{"formula": "tetragonal ordered In0.8Al0.2Sb", "sg": "I-4m2, tetragonal", "xc": "PET-OMat-S (machine-learned potential)", "lowest optical phonon at the zone centre (negative if imaginary) [cm⁻¹]": 32.86}
{"formula": "hexagonal Ga2Pd4LaCa", "sg": "P-6m2, hexagonal", "xc": "GGA-PBEsol", "lowest optical phonon at the zone centre (negative if imaginary) [cm⁻¹]": 52.57}
{"formula": "La3Ni2Ge2", "sg": "Immm", "xc": "SevenNet-l3i5 (machine-learned potential)", "lowest optical phonon at the zone centre (negative if imaginary) [cm⁻¹]": 37.06}
{"formula": "orthorhombic Ga6Ni5", "sg": "Immm, orthorhombic", "xc": "SevenNet-0 (machine-learned potential)", "lowest optical phonon at the zone centre (negative if imaginary) [cm⁻¹]": 60.43}
{"formula": "rhombohedral ordered Ga0.4Al0.6As0.4Sb0.6", "sg": "R3m, rhombohedral", "xc": "PET-OMAD-S+D3(BJ) (machine-learned potential)", "lowest optical phonon at the zone centre (negative if imaginary) [cm⁻¹]": 33.65}
{"formula": "Co2Pt2Ni7", "sg": "C2/m", "xc": "PET-OMat-S (machine-learned potential)", "lowest optical phonon at the zone centre (negative if imaginary) [cm⁻¹]": 88.42}
{"formula": "cubic AgAuTiMg", "sg": "F-43m, cubic", "xc": "GGA-PBEsol", "lowest optical phonon at the zone centre (negative if imaginary) [cm⁻¹]": 85.78}
{"formula": "Nb3SiN", "sg": "Cmcm", "xc": "MACE-MPA-0 (machine-learned potential)", "lowest optical phonon at the zone centre (negative if imaginary) [cm⁻¹]": 107.3}
{"formula": "tetragonal RhMo4V5", "sg": "P4/mmm, tetragonal", "xc": "MACE-MPA-0 (machine-learned potential)", "lowest optical phonon at the zone centre (negative if imaginary) [cm⁻¹]": 51.86}
{"formula": "La4YAu5", "sg": "P4/mmm", "xc": "SevenNet-0 (machine-learned potential)", "lowest optical phonon at the zone centre (negative if imaginary) [cm⁻¹]": 16.98}
{"formula": "SrLa2", "sg": "P-3m1", "xc": "GGA-PBEsol", "lowest optical phonon at the zone centre (negative if imaginary) [cm⁻¹]": 37.78}
{"formula": "tetragonal CuScOS", "sg": "P4/nmm, tetragonal", "xc": "MACE-MPA-0+D3(BJ) (machine-learned potential)", "lowest optical phonon at the zone centre (negative if imaginary) [cm⁻¹]": 57.86}
{"formula": "rhombohedral Al2CuTi", "sg": "R-3m, rhombohedral", "xc": "PET-OMAD-S (machine-learned potential)", "lowest optical phonon at the zone centre (negative if imaginary) [cm⁻¹]": 61.27}
{"formula": "trigonal In2VZr3C2", "sg": "P3m1, trigonal", "xc": "GGA-PBEsol", "lowest optical phonon at the zone centre (negative if imaginary) [cm⁻¹]": 65.55}
{"formula": "monoclinic V3Sc2O8", "sg": "C2/m, monoclinic", "xc": "MACE-MPA-0 (machine-learned potential)", "lowest optical phonon at the zone centre (negative if imaginary) [cm⁻¹]": -209.4}
{"formula": "rhombohedral ordered In0.6Ga0.4As0.4Sb0.6", "sg": "R3m, rhombohedral", "xc": "PET-OMat-S (machine-learned potential)", "lowest optical phonon at the zone centre (negative if imaginary) [cm⁻¹]": 26.66}
{"formula": "CoPd3Ni3", "sg": "R3m", "xc": "GGA-PBEsol", "lowest optical phonon at the zone centre (negative if imaginary) [cm⁻¹]": 52.58}
{"formula": "Co2Pt4CuAl", "sg": "Cm", "xc": "PET-OMat-S (machine-learned potential)", "lowest optical phonon at the zone centre (negative if imaginary) [cm⁻¹]": 48.57}
{"formula": "orthorhombic Al2AuZr", "sg": "Cmcm, orthorhombic", "xc": "PET-OMat-S (machine-learned potential)", "lowest optical phonon at the zone centre (negative if imaginary) [cm⁻¹]": 74.03}
{"formula": "tetragonal CuPdPtHf", "sg": "I-4m2, tetragonal", "xc": "PET-MAD-S 1.6 (machine-learned potential)", "lowest optical phonon at the zone centre (negative if imaginary) [cm⁻¹]": 123.3}
{"formula": "tetragonal Cu6Sr2As5", "sg": "I4/mmm, tetragonal", "xc": "PET-OMat-S (machine-learned potential)", "lowest optical phonon at the zone centre (negative if imaginary) [cm⁻¹]": -41.68}
{"formula": "Pb2HgS2I2", "sg": "C2/m", "xc": "PET-MAD-S 1.6+D3(BJ) (machine-learned potential)", "lowest optical phonon at the zone centre (negative if imaginary) [cm⁻¹]": 29.17}
{"formula": "cubic SnOsNbLi", "sg": "F-43m, cubic", "xc": "GGA-PBEsol", "lowest optical phonon at the zone centre (negative if imaginary) [cm⁻¹]": 176.9}
{"formula": "TiTaMoAl", "sg": "P4mm", "xc": "PET-MAD-S 1.6 (machine-learned potential)", "lowest optical phonon at the zone centre (negative if imaginary) [cm⁻¹]": 126.7}
{"formula": "tetragonal Ni8Pt", "sg": "I4/mmm, tetragonal", "xc": "r²SCAN", "lowest optical phonon at the zone centre (negative if imaginary) [cm⁻¹]": 136.5}
{"formula": "hexagonal Nb2YB6", "sg": "P6/mmm, hexagonal", "xc": "PET-OMat-S (machine-learned potential)", "lowest optical phonon at the zone centre (negative if imaginary) [cm⁻¹]": 206.0}
{"formula": "rhombohedral Cu3Ca", "sg": "R-3m, rhombohedral", "xc": "PET-MAD-S 1.6 (machine-learned potential)", "lowest optical phonon at the zone centre (negative if imaginary) [cm⁻¹]": 89.64}
{"formula": "orthorhombic Nb3AsP2", "sg": "Fdd2, orthorhombic", "xc": "MACE-MPA-0 (machine-learned potential)", "lowest optical phonon at the zone centre (negative if imaginary) [cm⁻¹]": 117.0}
{"formula": "monoclinic CaPS3", "sg": "C2/m, monoclinic", "xc": "rev-vdW-DF2", "lowest optical phonon at the zone centre (negative if imaginary) [cm⁻¹]": -41.99}
{"formula": "monoclinic AlAg2Co3", "sg": "C2/m, monoclinic", "xc": "EAM (force field)", "lowest optical phonon at the zone centre (negative if imaginary) [cm⁻¹]": 90.66}
{"formula": "monoclinic Sn2ZrS2Se4", "sg": "C2/m, monoclinic", "xc": "SevenNet-l3i5+D3(BJ) (machine-learned potential)", "lowest optical phonon at the zone centre (negative if imaginary) [cm⁻¹]": 52.25}
{"formula": "Sc3Mn2PdGe3", "sg": "Amm2", "xc": "MACE-MPA-0 (machine-learned potential)", "remark": "not the ground state", "lowest optical phonon at the zone centre (negative if imaginary) [cm⁻¹]": 95.62}